Relaxed structures from a DFT study of Sb substituting for Si at the coincidence interface of C54 TiSi2(001) with N-terminated TiN(111)

They can include metastable forms and reference structures, such as a clean host or a free molecule. Learned potentials proposed many of the starting structures, and made any amorphous part.

A periodic cell (N76SbSi79Ti97), relaxed in r2SCAN with the first 59 atoms held:
253
Lattice="11.873 4.1324 0 2.3153 12.3972 0 0.3063 0.0938 21.0042" pbc="T T T"
Ti 1.578 0.713 17.341
Ti 7.681 5.336 17.333
Ti 9.275 7.725 17.336
Ti 6.421 7.929 17.324
Ti 3.5 8.15 17.324
Ti 5.175 10.5 17.3
Ti 6.746 12.921 17.267
Ti 6.043 2.951 17.36
Ti 3.167 3.127 17.389
Ti 10.599 5.1 17.385
Ti 4.798 5.538 17.368
Ti 1.856 5.755 17.435
Ti 12.162 7.48 17.368
Ti 10.864 10.109 17.398
Ti 7.993 10.312 17.367
Ti 2.295 10.737 17.427
Ti 12.488 12.507 17.434
Ti 9.603 12.75 17.401
Ti 11.27 15.127 17.386
N 4.554 2.164 18.408
N 10.671 6.753 18.432
N 7.794 7.007 18.414
N 2.052 7.411 18.446
N 1.678 2.338 18.463
N 6.182 4.607 18.523
N 6.521 9.55 18.486
N 5.36 12.186 18.52
N 9.073 4.479 18.644
N 9.327 9.389 18.632
N 3.772 9.729 18.599
N 10.901 11.841 18.568
N 8.017 12.063 18.587
N 9.78 14.42 18.577
N 14.333 16.489 18.624
N 12.162 9.112 18.674
N 12.675 14.261 18.685
N 3.288 4.793 19.037
N 4.884 7.175 19.005
Ti 4.228 11.303 19.947
Si 6.691 12.444 19.869
Si 4.202 8.616 19.964
Ti 9.151 11.1 19.983
Si 9.044 5.598 20.117
Ti 6.818 7.095 20.14
Ti 11.35 15.359 20.13
Si 1.913 1.937 20.195
Ti 4.386 2.995 20.168
Si 6.701 4.378 20.225
Si 4.327 5.831 20.167
Ti 11.506 7.205 20.189
Si 9.211 8.439 20.199
Si 6.61 9.917 20.213
Si 9.079 14.273 20.209
Si 11.72 4.642 20.271
Ti 1.909 7.104 20.342
Si 11.635 9.757 20.302
Si 11.436 12.152 20.262
Si 13.279 13.705 20.264
Si 2.072 4.324 20.4
Ti 2.785 9.054 1.194
Si 7.546 11.814 1.22
Ti 5.231 13.237 1.173
Ti 9.968 4.936 1.279
Ti 5.221 4.981 1.301
Si 5.186 7.703 1.298
Ti 7.582 9.058 1.253
Si 9.972 10.43 1.347
Si 5.205 10.565 1.271
Si 2.748 11.764 1.269
Ti 9.928 13.189 1.272
Si 12.334 14.661 1.339
Si 5.265 2.241 1.406
Si 0.544 2.252 1.407
Si 7.54 3.531 1.37
Si 2.884 3.584 1.395
Si 2.921 6.319 1.363
Si 7.675 6.35 1.363
Si 9.935 7.653 1.377
Ti 12.389 9.083 1.453
Si 12.271 11.761 1.505
Ti 0.473 0.788 3.444
Si 2.859 2.196 3.423
Si 2.788 7.696 3.433
Si 7.573 7.669 3.449
Ti 5.202 9.104 3.398
Si 2.871 10.47 3.402
Si 7.61 10.491 3.37
Si 5.128 11.853 3.382
Si 5.143 3.56 3.507
Si 9.883 3.561 3.473
Ti 7.565 4.942 3.507
Ti 2.833 4.961 3.514
Si 9.992 6.343 3.462
Si 5.249 6.38 3.462
Si 12.304 7.657 3.516
Ti 9.984 9.061 3.496
Si 9.935 11.787 3.485
Ti 7.535 13.198 3.474
Ti 12.302 13.24 3.504
Si 9.934 14.6 3.5
Si 12.387 10.493 3.579
Si 11.049 5.45 5.513
Si 6.437 8.421 5.52
Si 3.996 9.795 5.531
Si 8.731 9.808 5.521
Ti 6.399 11.228 5.51
Si 3.913 1.557 5.555
Ti 1.583 2.852 5.634
Si 8.764 4.237 5.639
Si 1.592 5.509 5.635
Si 6.291 5.587 5.628
Ti 8.794 6.973 5.65
Ti 4.028 7.099 5.622
Si 1.801 8.545 5.562
Si 11.232 8.474 5.631
Si 8.79 12.549 5.609
Si 4.063 12.575 5.559
Ti 13.484 15.238 5.57
Ti 6.342 2.891 5.707
Si 3.975 4.31 5.721
Ti 11.152 11.081 5.737
Si 11.082 13.848 5.68
Si 10.9 6.912 7.456
Si 6.343 9.793 7.547
Si 13.304 11.333 7.538
Si 8.403 8.528 7.561
Si 11.093 4.11 7.664
Ti 6.344 7.047 7.708
Ti 8.789 11.029 7.725
Ti 3.902 11.212 7.659
Si 4.619 2.896 7.788
Si 2.227 3.924 7.82
Si 3.701 6.01 7.826
Si 11.058 12.511 7.824
Si 8.921 13.806 7.805
Ti 11.098 15.255 7.829
Si 6.561 4.431 7.897
Si 8.688 5.523 7.855
Si 4.302 8.614 7.862
Si 13.424 14.014 7.856
Si 1.166 1.52 8.092
Si 11.386 9.688 8.061
Sb 6.317 12.497 8.083
Si 9.582 9.248 9.51
Si 8.126 7.05 9.55
Si 3.219 9.72 9.581
Ti 1.897 5.761 9.83
Ti 10.522 5.142 9.909
Ti 12.127 7.558 9.855
Si 5.777 8.19 9.861
Si 7.515 10.768 9.886
Ti 12.569 12.6 9.946
Ti 6.113 2.92 10.012
Ti 3.199 3.043 9.997
Ti 4.967 5.53 9.987
Si 3.865 12.214 9.98
Ti 9.691 12.656 9.997
Si 11.334 15.162 10.277
N 6.558 9.539 10.804
N 3.344 4.822 11.012
N 4.598 2.205 11.136
N 12.012 4.177 11.056
N 10.728 6.752 11.094
N 5.006 7.228 11.124
N 2.004 7.412 11.089
N 12.341 9.148 11.128
N 8.121 11.896 11.117
N 1.697 2.474 11.159
N 9.138 4.296 11.202
N 6.228 4.573 11.169
N 7.855 6.976 11.244
N 9.423 9.369 11.231
N 11.04 11.815 11.16
N 5.136 12.201 11.188
N 12.56 14.21 11.207
N 9.848 14.392 11.157
N 3.614 9.79 11.274
Ti 3.082 1.482 12.312
Ti 12.149 5.853 12.342
Ti 9.271 6.025 12.322
Ti 3.367 6.501 12.263
Ti 10.858 8.402 12.306
Ti 12.349 10.81 12.296
Ti 6.572 11.309 12.344
Ti 8.217 13.645 12.327
Ti 7.541 3.68 12.41
Ti 4.673 3.909 12.401
Ti 1.874 4.132 12.353
Ti 6.351 6.214 12.39
Ti 7.941 8.639 12.379
Ti 4.991 8.862 12.404
Ti 2.112 9.036 12.36
Ti 9.567 11.029 12.383
Ti 3.724 11.459 12.46
Ti 11.107 13.421 12.481
Ti 12.84 15.804 12.455
N 1.574 0.762 13.639
N 6.063 2.924 13.619
N 3.181 3.151 13.628
N 10.609 5.103 13.613
N 7.723 5.312 13.631
N 4.792 5.55 13.613
N 1.919 5.774 13.614
N 12.205 7.512 13.606
N 9.315 7.705 13.599
N 6.418 7.921 13.597
N 3.518 8.127 13.607
N 10.912 10.086 13.633
N 8.014 10.313 13.582
N 5.143 10.521 13.612
N 12.509 12.472 13.646
N 9.616 12.707 13.64
N 6.744 12.931 13.6
N 2.26 10.712 13.673
N 11.282 15.108 13.673
Ti 4.566 2.219 14.845
Ti 7.779 6.974 14.845
Ti 4.923 7.185 14.84
Ti 8.146 11.957 14.829
Ti 5.247 12.185 14.837
Ti 1.679 2.437 14.875
Ti 11.932 4.155 14.921
Ti 9.081 4.375 14.88
Ti 6.184 4.587 14.916
Ti 3.312 4.824 14.898
Ti 10.675 6.76 14.866
Ti 2.034 7.396 14.914
Ti 12.29 9.162 14.876
Ti 9.407 9.384 14.859
Ti 6.521 9.58 14.852
Ti 3.639 9.818 14.871
Ti 11.024 11.767 14.933
Ti 12.657 14.152 14.918
Ti 9.773 14.382 14.89
N 3.061 1.489 16.078
N 7.577 3.646 16.124
N 4.669 3.877 16.125
N 1.801 4.1 16.134
N 12.07 5.822 16.114
N 9.19 6.044 16.119
N 6.276 6.249 16.113
N 3.405 6.467 16.148
N 10.79 8.454 16.11
N 7.895 8.65 16.081
N 5.025 8.84 16.076
N 9.502 11.054 16.145
N 6.645 11.248 16.052
N 3.77 11.459 16.129
N 8.26 13.666 16.082
N 2.138 9.072 16.154
N 12.399 10.824 16.166
N 11.132 13.446 16.159
N 12.773 15.818 16.156

A periodic cell (N76SbSi79Ti97), relaxed in r2SCAN with the first 59 atoms held:
253
Lattice="11.873 4.1324 0 2.3153 12.3972 0 0.3063 0.0938 21.0042" pbc="T T T"
Ti 1.578 0.713 17.341
Ti 7.681 5.336 17.333
Ti 9.275 7.725 17.336
Ti 6.421 7.929 17.324
Ti 3.5 8.15 17.324
Ti 5.175 10.5 17.3
Ti 6.746 12.921 17.267
Ti 6.043 2.951 17.36
Ti 3.167 3.127 17.389
Ti 10.599 5.1 17.385
Ti 4.798 5.538 17.368
Ti 1.856 5.755 17.435
Ti 12.162 7.48 17.368
Ti 10.864 10.109 17.398
Ti 7.993 10.312 17.367
Ti 2.295 10.737 17.427
Ti 12.488 12.507 17.434
Ti 9.603 12.75 17.401
Ti 11.27 15.127 17.386
N 4.554 2.164 18.408
N 10.671 6.753 18.432
N 7.794 7.007 18.414
N 2.052 7.411 18.446
N 1.678 2.338 18.463
N 6.182 4.607 18.523
N 6.521 9.55 18.486
N 5.36 12.186 18.52
N 9.073 4.479 18.644
N 9.327 9.389 18.632
N 3.772 9.729 18.599
N 10.901 11.841 18.568
N 8.017 12.063 18.587
N 9.78 14.42 18.577
N 14.333 16.489 18.624
N 12.162 9.112 18.674
N 12.675 14.261 18.685
N 3.288 4.793 19.037
N 4.884 7.175 19.005
Ti 4.228 11.303 19.947
Si 6.691 12.444 19.869
Si 4.202 8.616 19.964
Ti 9.151 11.1 19.983
Si 9.044 5.598 20.117
Ti 6.818 7.095 20.14
Ti 11.35 15.359 20.13
Si 1.913 1.937 20.195
Ti 4.386 2.995 20.168
Si 6.701 4.378 20.225
Si 4.327 5.831 20.167
Ti 11.506 7.205 20.189
Si 9.211 8.439 20.199
Si 6.61 9.917 20.213
Si 9.079 14.273 20.209
Si 11.72 4.642 20.271
Ti 1.909 7.104 20.342
Si 11.635 9.757 20.302
Si 11.436 12.152 20.262
Si 13.279 13.705 20.264
Si 2.072 4.324 20.4
Ti 2.787 9.059 1.192
Si 7.547 11.824 1.214
Ti 5.234 13.248 1.173
Ti 9.969 4.941 1.276
Ti 5.221 4.987 1.304
Si 5.186 7.706 1.299
Ti 7.58 9.06 1.251
Si 9.971 10.435 1.34
Si 5.205 10.574 1.269
Si 2.75 11.772 1.268
Ti 9.931 13.197 1.267
Si 12.337 14.673 1.33
Si 0.547 2.253 1.407
Si 5.267 2.25 1.403
Si 7.54 3.542 1.368
Si 2.882 3.589 1.401
Si 2.919 6.317 1.363
Si 7.674 6.356 1.367
Si 9.934 7.655 1.375
Ti 12.39 9.087 1.452
Si 12.274 11.76 1.498
Ti 0.475 0.792 3.444
Si 2.874 2.205 3.442
Si 2.797 7.702 3.424
Ti 5.207 9.116 3.395
Si 2.869 10.48 3.398
Si 7.599 10.5 3.355
Si 5.126 11.869 3.377
Si 5.143 3.563 3.508
Si 9.876 3.563 3.468
Ti 7.564 4.95 3.511
Ti 2.83 4.97 3.528
Si 9.99 6.345 3.458
Si 5.247 6.389 3.472
Si 7.563 7.678 3.457
Si 12.307 7.66 3.511
Ti 9.982 9.069 3.487
Si 9.928 11.799 3.47
Ti 7.531 13.209 3.467
Ti 12.288 13.251 3.479
Si 9.924 14.615 3.491
Si 12.384 10.499 3.572
Si 11.05 5.459 5.507
Si 6.423 8.453 5.539
Si 1.801 8.605 5.491
Si 4.004 9.83 5.523
Si 8.738 9.842 5.495
Ti 6.396 11.227 5.499
Si 3.918 1.49 5.598
Ti 1.582 2.864 5.638
Si 8.766 4.249 5.642
Si 1.542 5.505 5.642
Si 6.286 5.578 5.637
Ti 8.79 6.978 5.646
Ti 4.015 7.125 5.642
Si 11.215 8.428 5.602
Si 4.065 12.595 5.576
Si 8.777 12.558 5.594
Si 11.084 13.88 5.649
Ti 13.488 15.264 5.569
Ti 6.338 2.885 5.71
Si 3.965 4.268 5.731
Ti 11.138 11.107 5.7
Si 1.857 7.282 7.442
Si 10.959 6.831 7.474
Si 8.316 8.566 7.484
Si 6.28 9.894 7.583
Si 11.141 4.146 7.671
Ti 6.306 7.056 7.705
Ti 8.7 11.067 7.705
Ti 3.961 11.238 7.674
Si 4.523 2.584 7.788
Si 2.301 3.89 7.814
Si 3.856 5.871 7.791
Si 11.077 12.617 7.771
Si 8.893 13.746 7.814
Si 13.439 14.04 7.841
Ti 11.087 15.273 7.823
Si 6.478 4.403 7.894
Si 8.622 5.534 7.87
Si 4.278 8.629 7.852
Si 6.343 12.381 7.881
Si 1.376 1.494 8.033
Sb 11.411 9.896 8.289
Si 8.088 7.086 9.552
Si 9.268 9.308 9.555
Si 3.202 9.74 9.582
Ti 1.946 5.755 9.839
Si 7.296 10.938 9.815
Ti 10.512 5.122 9.917
Ti 12.207 7.468 9.921
Si 5.751 8.216 9.856
Ti 12.589 12.555 9.895
Ti 6.108 2.899 9.997
Ti 3.222 3.03 10.009
Ti 4.995 5.531 10.011
Si 3.898 12.231 9.969
Ti 9.685 12.643 10.003
Si 11.337 15.146 10.275
N 6.519 9.573 10.795
N 3.367 4.812 11.027
N 14.341 16.574 11.041
N 10.735 6.744 11.087
N 5.009 7.234 11.128
N 2.017 7.398 11.089
N 12.361 9.113 11.125
N 8.102 11.912 11.101
N 4.605 2.199 11.153
N 1.713 2.459 11.17
N 9.141 4.286 11.201
N 6.239 4.56 11.175
N 11.037 11.808 11.162
N 5.156 12.202 11.183
N 12.555 14.189 11.197
N 9.848 14.383 11.152
N 7.847 6.972 11.253
N 9.418 9.365 11.261
N 3.609 9.793 11.273
Ti 3.084 1.48 12.327
Ti 9.272 6.024 12.318
Ti 3.377 6.497 12.27
Ti 10.856 8.398 12.295
Ti 2.108 9.028 12.346
Ti 12.349 10.799 12.29
Ti 6.587 11.301 12.35
Ti 8.22 13.646 12.334
Ti 7.545 3.674 12.409
Ti 4.683 3.902 12.407
Ti 1.882 4.128 12.373
Ti 12.142 5.836 12.362
Ti 6.354 6.214 12.401
Ti 7.928 8.637 12.39
Ti 4.988 8.863 12.4
Ti 9.553 11.03 12.378
Ti 3.728 11.458 12.452
Ti 11.111 13.413 12.478
Ti 12.845 15.797 12.451
N 1.579 0.756 13.643
N 6.07 2.922 13.626
N 3.187 3.147 13.636
N 10.607 5.097 13.614
N 7.725 5.308 13.633
N 4.793 5.548 13.619
N 1.919 5.771 13.615
N 12.206 7.508 13.607
N 9.312 7.703 13.598
N 6.412 7.92 13.602
N 3.516 8.126 13.606
N 10.91 10.084 13.626
N 8.013 10.312 13.587
N 5.142 10.521 13.614
N 12.51 12.465 13.64
N 9.619 12.703 13.64
N 6.749 12.928 13.609
N 2.262 10.706 13.667
N 11.286 15.102 13.669
Ti 4.569 2.219 14.849
Ti 7.779 6.971 14.847
Ti 4.924 7.186 14.843
Ti 8.149 11.956 14.835
Ti 5.247 12.184 14.84
Ti 1.68 2.433 14.88
Ti 11.936 4.15 14.919
Ti 9.085 4.371 14.878
Ti 6.185 4.585 14.919
Ti 3.313 4.822 14.903
Ti 10.676 6.757 14.866
Ti 2.033 7.394 14.909
Ti 12.29 9.159 14.878
Ti 9.408 9.384 14.854
Ti 6.522 9.58 14.853
Ti 3.637 9.816 14.871
Ti 11.024 11.763 14.931
Ti 12.658 14.149 14.915
Ti 9.776 14.379 14.891
N 3.063 1.488 16.08
N 7.579 3.646 16.124
N 4.67 3.876 16.128
N 1.8 4.099 16.135
N 12.07 5.82 16.114
N 9.19 6.043 16.119
N 6.276 6.249 16.115
N 3.404 6.467 16.148
N 10.789 8.452 16.108
N 7.896 8.649 16.081
N 5.025 8.84 16.078
N 9.503 11.052 16.147
N 6.645 11.247 16.054
N 3.771 11.457 16.129
N 8.262 13.665 16.084
N 2.138 9.069 16.154
N 12.399 10.822 16.166
N 11.133 13.444 16.159
N 12.775 15.815 16.155

A periodic cell (N76SbSi79Ti97), relaxed in r2SCAN with the first 59 atoms held:
253
Lattice="11.873 4.1324 0 2.3153 12.3972 0 0.3063 0.0938 21.0042" pbc="T T T"
Ti 1.578 0.713 17.341
Ti 7.681 5.336 17.333
Ti 9.275 7.725 17.336
Ti 6.421 7.929 17.324
Ti 3.5 8.15 17.324
Ti 5.175 10.5 17.3
Ti 6.746 12.921 17.267
Ti 6.043 2.951 17.36
Ti 3.167 3.127 17.389
Ti 10.599 5.1 17.385
Ti 4.798 5.538 17.368
Ti 1.856 5.755 17.435
Ti 12.162 7.48 17.368
Ti 10.864 10.109 17.398
Ti 7.993 10.312 17.367
Ti 2.295 10.737 17.427
Ti 12.488 12.507 17.434
Ti 9.603 12.75 17.401
Ti 11.27 15.127 17.386
N 4.554 2.164 18.408
N 10.671 6.753 18.432
N 7.794 7.007 18.414
N 2.052 7.411 18.446
N 1.678 2.338 18.463
N 6.182 4.607 18.523
N 6.521 9.55 18.486
N 5.36 12.186 18.52
N 9.073 4.479 18.644
N 9.327 9.389 18.632
N 3.772 9.729 18.599
N 10.901 11.841 18.568
N 8.017 12.063 18.587
N 9.78 14.42 18.577
N 14.333 16.489 18.624
N 12.162 9.112 18.674
N 12.675 14.261 18.685
N 3.288 4.793 19.037
N 4.884 7.175 19.005
Ti 4.228 11.303 19.947
Si 6.691 12.444 19.869
Si 4.202 8.616 19.964
Ti 9.151 11.1 19.983
Si 9.044 5.598 20.117
Ti 6.818 7.095 20.14
Ti 11.35 15.359 20.13
Si 1.913 1.937 20.195
Ti 4.386 2.995 20.168
Si 6.701 4.378 20.225
Si 4.327 5.831 20.167
Ti 11.506 7.205 20.189
Si 9.211 8.439 20.199
Si 6.61 9.917 20.213
Si 9.079 14.273 20.209
Si 11.72 4.642 20.271
Ti 1.909 7.104 20.342
Si 11.635 9.757 20.302
Si 11.436 12.152 20.262
Si 13.279 13.705 20.264
Si 2.072 4.324 20.4
Ti 2.788 9.049 1.197
Ti 7.582 9.05 1.247
Si 7.553 11.804 1.212
Ti 5.238 13.239 1.167
Ti 9.974 4.934 1.283
Ti 5.224 4.978 1.303
Si 5.189 7.693 1.298
Si 9.97 10.426 1.337
Si 5.199 10.556 1.259
Si 2.754 11.765 1.272
Ti 9.934 13.189 1.267
Si 12.34 14.669 1.33
Si 5.269 2.24 1.394
Si 0.551 2.253 1.41
Si 7.546 3.537 1.365
Si 2.885 3.58 1.396
Si 2.921 6.313 1.363
Si 7.677 6.339 1.361
Si 9.935 7.633 1.38
Ti 12.391 9.076 1.456
Si 12.278 11.752 1.495
Si 5.174 11.847 3.346
Ti 0.494 0.788 3.445
Si 2.89 2.188 3.433
Si 2.807 7.683 3.439
Si 7.595 7.653 3.445
Ti 5.222 9.096 3.384
Si 2.886 10.457 3.408
Si 7.633 10.476 3.357
Ti 7.561 13.191 3.448
Si 5.178 3.545 3.495
Si 9.908 3.551 3.478
Ti 7.59 4.936 3.51
Ti 2.838 4.956 3.514
Si 10.013 6.327 3.481
Si 5.257 6.375 3.475
Si 12.296 7.658 3.534
Ti 9.985 9.054 3.475
Si 9.95 11.784 3.479
Ti 12.309 13.242 3.472
Si 9.953 14.608 3.484
Si 12.371 10.496 3.561
Si 6.449 8.384 5.499
Si 1.791 8.582 5.509
Si 4.027 9.745 5.529
Si 8.763 9.779 5.532
Ti 6.426 11.184 5.48
Si 4.09 12.463 5.488
Si 3.95 1.495 5.562
Ti 1.629 2.864 5.619
Si 8.816 4.244 5.636
Si 1.56 5.525 5.613
Si 11.125 5.47 5.563
Si 6.317 5.574 5.631
Si 11.19 8.492 5.63
Si 8.807 12.549 5.595
Si 11.111 13.869 5.641
Ti 13.524 15.265 5.593
Ti 6.374 2.876 5.704
Si 4.026 4.236 5.658
Ti 4.001 7.03 5.676
Ti 8.818 6.978 5.668
Ti 11.163 11.101 5.727
Si 11.023 6.889 7.494
Si 1.81 7.227 7.456
Si 6.323 9.719 7.505
Si 8.455 8.526 7.624
Si 11.195 4.109 7.744
Ti 6.371 7.041 7.712
Ti 3.988 11.14 7.667
Ti 8.777 11.056 7.699
Si 4.7 3.064 7.82
Si 1.556 4.253 7.829
Si 8.776 5.524 7.841
Si 3.774 5.62 7.804
Si 11.037 12.62 7.765
Si 8.802 13.764 7.82
Si 13.43 13.984 7.825
Ti 11.116 15.251 7.824
Si 6.655 4.441 7.9
Si 4.262 8.525 7.857
Si 6.421 12.049 7.936
Sb 2.127 1.538 8.022
Si 11.478 10.306 8.341
Si 9.634 9.335 9.504
Si 8.11 7 9.556
Si 3.179 9.63 9.584
Ti 1.876 5.821 9.841
Si 7.431 10.852 9.836
Si 5.784 8.202 9.855
Ti 12.583 12.536 9.885
Ti 6.115 2.918 10.023
Ti 3.208 3.163 9.974
Ti 10.487 5.112 9.95
Ti 4.996 5.555 9.999
Ti 12.125 7.578 9.958
Si 3.849 12.066 10.009
Ti 9.681 12.639 9.991
Si 11.336 15.135 10.279
N 6.556 9.557 10.772
N 3.353 4.871 11.046
N 4.571 2.23 11.107
N 1.684 2.5 11.141
N 10.71 6.739 11.117
N 5.01 7.249 11.13
N 2.006 7.427 11.118
N 12.333 9.15 11.142
N 8.103 11.914 11.101
N 14.322 16.567 11.058
N 9.123 4.283 11.204
N 6.23 4.575 11.172
N 7.854 6.975 11.246
N 9.412 9.375 11.224
N 11.024 11.822 11.183
N 5.13 12.19 11.197
N 12.545 14.192 11.212
N 9.841 14.385 11.155
N 3.606 9.803 11.272
Ti 3.07 1.496 12.275
Ti 12.145 5.851 12.343
Ti 9.265 6.026 12.343
Ti 3.37 6.52 12.277
Ti 10.832 8.406 12.329
Ti 12.337 10.813 12.308
Ti 6.573 11.312 12.34
Ti 8.196 13.654 12.321
Ti 7.538 3.679 12.415
Ti 4.674 3.918 12.409
Ti 1.873 4.143 12.369
Ti 6.348 6.22 12.4
Ti 7.933 8.648 12.36
Ti 4.986 8.871 12.403
Ti 2.095 9.049 12.359
Ti 9.543 11.031 12.377
Ti 3.718 11.463 12.484
Ti 11.094 13.422 12.479
Ti 12.83 15.802 12.464
N 1.574 0.767 13.639
N 6.057 2.925 13.62
N 3.178 3.152 13.624
N 10.607 5.103 13.619
N 7.716 5.313 13.638
N 4.789 5.557 13.618
N 1.914 5.783 13.621
N 12.202 7.515 13.61
N 9.304 7.708 13.602
N 6.414 7.928 13.598
N 3.513 8.139 13.612
N 10.903 10.092 13.637
N 8.006 10.315 13.579
N 5.14 10.526 13.618
N 12.5 12.478 13.649
N 9.605 12.709 13.636
N 6.732 12.936 13.592
N 2.253 10.712 13.679
N 11.274 15.107 13.676
Ti 4.558 2.222 14.84
Ti 7.776 6.979 14.846
Ti 4.92 7.19 14.843
Ti 8.142 11.961 14.83
Ti 5.245 12.192 14.837
Ti 1.677 2.438 14.874
Ti 11.927 4.155 14.921
Ti 9.079 4.375 14.884
Ti 6.178 4.588 14.918
Ti 3.308 4.829 14.899
Ti 10.673 6.76 14.87
Ti 2.03 7.399 14.916
Ti 12.287 9.165 14.886
Ti 9.4 9.389 14.857
Ti 6.52 9.587 14.852
Ti 3.634 9.819 14.876
Ti 11.017 11.769 14.934
Ti 12.653 14.157 14.92
Ti 9.764 14.384 14.889
N 3.06 1.49 16.079
N 7.574 3.647 16.125
N 4.666 3.877 16.126
N 1.798 4.101 16.135
N 12.069 5.822 16.115
N 9.187 6.046 16.12
N 6.274 6.251 16.114
N 3.403 6.469 16.149
N 10.787 8.455 16.109
N 7.893 8.651 16.081
N 5.024 8.843 16.078
N 9.499 11.055 16.146
N 6.642 11.25 16.053
N 3.77 11.462 16.13
N 8.256 13.668 16.081
N 2.134 9.073 16.157
N 12.395 10.827 16.167
N 11.127 13.448 16.159
N 12.771 15.819 16.159
